| Compound | System | Functional | Remark | Result |
|---|---|---|---|---|
| surface reaction CH3CH2I* → CH2CH2I* + H* over Ru(0001) in the presence of 2.5 adsorbed acac groups per nm² | 1.59 nm² cell, acac: acetylacetonate | harmonic transition-state theory on rev-vdW-DF2 | this method missed its lab check on clean surfaces' barriers; an adsorbed state may be short-lived; the barrier may be too high, as the path starts above the reactants' lowest state | log10 of the reverse reaction rate per site in s⁻¹ at unit coverages and 300 °C 2.8 |
| reaction TaCp2(NH)* → TaCp2N* + H* on N-terminated ε-TaN(10-11) | - | harmonic transition-state theory on optB88-vdW//rev-vdW-DF2 | the same calculation in rev-vdW-DF2 missed its lab check on barriers; an adsorbate's ring lies on the surface, and has nearly left its metal | log10 of the reverse reaction rate per site in s⁻¹ at unit coverages and 300 °C -6.5 |
| reaction Hf(NH2)Cp2* → HfCp2(NH)* + H* on Hf/N-terminated HfN(100) | - | harmonic transition-state theory on RPBE//rev-vdW-DF2 | an adsorbate's ring lies on the surface, and has nearly left its metal | log10 of the reverse reaction rate per site in s⁻¹ at unit coverages and 300 °C -2.3 |
| surface reaction Si2H6* → SiH3SiH2* + H* over Mo(110) in the presence of 2.3 adsorbed acac groups per nm² | 1.75 nm² cell, acac: acetylacetonate | harmonic transition-state theory on RPBE//rev-vdW-DF2 | an adsorbed state may be short-lived; the layer has a lower arrangement that the search missed; further bonds break past the saddle | log10 of the reverse reaction rate per site in s⁻¹ at unit coverages and 300 °C 1.5 |
| reaction SiH3CH3* → SiH2CH3* + H* on Si-terminated CoSi2(111) precovered with 6.3 CH2CHCH2 per nm² | 1.12 nm² cell | harmonic transition-state theory on optB88-vdW//rev-vdW-DF2 | the same calculation in rev-vdW-DF2 missed its lab check on clean surfaces' barriers; the surface itself rearranges; the layer rearranges into a higher form than its reference, and a lower one may exist; the search may have missed a lower arrangement of the layer; no saddle was found on the path | log10 of the reverse reaction rate per site in s⁻¹ at unit coverages and 300 °C 0.7 |
| the reaction SiH2I2* → SiHI2* + H* on Si-terminated tetragonal WSi2(112) precovered with 5.6 I per nm² | 1.24 nm² cell | harmonic transition-state theory on RPBE//rev-vdW-DF2 | the surface itself rearranges; the layer rearranges into a higher form than its reference, and a lower one may exist; the layer has a lower arrangement that the search missed; the barrier may be too high, as the path starts above the reactants' lowest state; may include a further rebuilding of the surface; a lower path, on which other bonds change too, may exist | log10 of the reverse reaction rate per site in s⁻¹ at unit coverages and 300 °C -5.9 |
| elementary step N2O* → NO* + N* on CH2CHCH2-covered Ir(111) with 2.9 preadsorbed CH2CHCH2 per nm² | 1.03 nm² cell | harmonic transition-state theory on RPBE//rev-vdW-DF2 | the barrier may be far too high, as the path may not begin at the reactant's lowest pose | log10 of the reverse reaction rate per site in s⁻¹ at unit coverages and 300 °C -3.7; log10 of the reactive sticking coefficient at 300 °C, neglecting site blocking by the layer -13.8 |
| splitting of SiH3CH3* into CH3* and SiH3* on the (010) face of NiSi terminated by nickel and silicon (b the shortest axis, c the longest) | - | harmonic transition-state theory on r²SCAN+rVV10//rev-vdW-DF2 | the same calculation in rev-vdW-DF2 missed its lab check on barriers; a pose with a barely broken bond is lower | log10 of the reverse reaction rate per site in s⁻¹ at unit coverages and 300 °C 0.3 |